OH-terminated α-cristobalite SiO₂(101) with 4.9 single Si-OH groups per nm², band of the antisymmetric Si-Cl stretch of Cl bonded to Si (mixed with the skeletal bend at Si bonded to C, two Cl and O; one mode per cell) at the reacting site after the step O-H* + Si(nPr)Cl3 → O-Si(nPr)Cl2* + HCl, 1.6 nm² supercell | r²SCAN+rVV10 (remark: not checked against measurements; the product may have lower forms) | absolute IR intensity A per cell (E-field perpendicular to the surface): 5.3 km/mol